Computed values

compound & case & functional & result \\
\hline
gaseous TiCp2Me & name: bis(cyclopentadienyl)(methyl)titanium & ωB97M-V//ωB97X-D3(BJ) & ΔE$_{relax}$ (cation, neutral geometry → cation geometry) -0.09 eV; energy of the optimised anion relative to the vertically formed anion -0.14 eV \\
gaseous BiF3 & name: bismuth trifluoride & ωB97M-V//ωB97X-D3(BJ) & ΔE$_{relax}$ (cation, neutral geometry → cation geometry) -0.19 eV; energy of the optimised anion relative to the vertically formed anion -1.24 eV \\
gaseous Ir(CO)(PMe3) & name: carbonyl(trimethylphosphine)iridium & ωB97M-V//ωB97X-D3(BJ) & ΔE$_{relax}$ (cation, neutral geometry → cation geometry) -0.71 eV; energy of the optimised anion relative to the vertically formed anion -0.37 eV \\
gaseous HOF & name: hypofluorous acid & ωB97M-V//ωB97X-D3(BJ) & ΔE$_{relax}$ (cation, neutral geometry → cation geometry) -0.34 eV \\
gaseous ZrF4 & name: zirconium tetrafluoride & ωB97M-V//ωB97X-D3(BJ) & ΔE$_{relax}$ (cation, neutral geometry → cation geometry) -1.25 eV \\
gaseous GaF3 & name: gallium trifluoride & ωB97M-V//ωB97X-D3(BJ) & ΔE$_{relax}$ (cation, neutral geometry → cation geometry) -1.09 eV; energy of the optimised anion relative to the vertically formed anion -1.19 eV \\
gaseous CBr & name: bromomethylidyne radical & ωB97M-V//ωB97X-D3(BJ) & ΔE$_{relax}$ (cation, neutral geometry → cation geometry) -0.26 eV; energy of the optimised anion relative to the vertically formed anion -0.28 eV \\
gaseous GeH & name: germylidyne radical & ωB97M-V//ωB97X-D3(BJ) & ΔE$_{relax}$ (cation, neutral geometry → cation geometry) 0.00 eV; energy of the optimised anion relative to the vertically formed anion -0.01 eV \\
gaseous GeH2(GeH3) & name: (germyl)dihydridogermanium & ωB97M-V//ωB97X-D3(BJ) & ΔE$_{relax}$ (cation, neutral geometry → cation geometry) -0.75 eV; energy of the optimised anion relative to the vertically formed anion -0.78 eV \\
gaseous MoOF & name: fluorooxomolybdenum & ωB97M-V//ωB97X-D3(BJ) & ΔE$_{relax}$ (cation, neutral geometry → cation geometry) -0.16 eV; energy of the optimised anion relative to the vertically formed anion -0.04 eV \\
gaseous Sr(allyl) & name: (allyl)strontium & ωB97M-V//ωB97X-D3(BJ) & ΔE$_{relax}$ (cation, neutral geometry → cation geometry) -0.07 eV; energy of the optimised anion relative to the vertically formed anion -0.08 eV \\
gaseous SiMe(OMe)2 & name: dimethoxo(methyl)silicon & ωB97M-V//ωB97X-D3(BJ) & ΔE$_{relax}$ (cation, neutral geometry → cation geometry) -1.51 eV; energy of the optimised anion relative to the vertically formed anion -0.68 eV \\
gaseous GeMe3(OtBu) & name: (tert-butoxy)trimethylgermane & ωB97M-V//ωB97X-D3(BJ) & ΔE$_{relax}$ (cation, neutral geometry → cation geometry) -0.48 eV \\
gaseous AlBr3(thf) & name: tribromo(tetrahydrofuran)aluminium & ωB97M-V//ωB97X-D3(BJ) & ΔE$_{relax}$ (cation, neutral geometry → cation geometry) -0.74 eV \\
gaseous InS & name: indium monosulfide & ωB97M-V//ωB97X-D3(BJ) & ΔE$_{relax}$ (cation, neutral geometry → cation geometry) -0.42 eV; energy of the optimised anion relative to the vertically formed anion -0.01 eV \\
gaseous MoCl3(OiPr) & name: trichloro(isopropoxo)molybdenum & ωB97M-V//ωB97X-D3(BJ) & ΔE$_{relax}$ (cation, neutral geometry → cation geometry) -0.41 eV; energy of the optimised anion relative to the vertically formed anion -0.98 eV \\